Computed values

gas-phase reaction Ni(PF3)4 → Ni(PF3)3 + PF3 by a collision-limit estimate on r²SCAN-D4//PBE0-D3(BJ) with Lindemann falloff (remark: not checked against measurements) => log10 of the upper limit to the rate constant in s⁻¹ at 300 °C in 100 Pa of N2 4.1
the gas-phase reaction HfI3 → HfI2 + I by a collision-limit estimate on ωB97M(2)//PBE0-D3(BJ) with Lindemann falloff (remark: not checked against measurements) => log10 of the upper limit to the rate constant in s⁻¹ at 300 °C in 100 Pa of N2 -18.6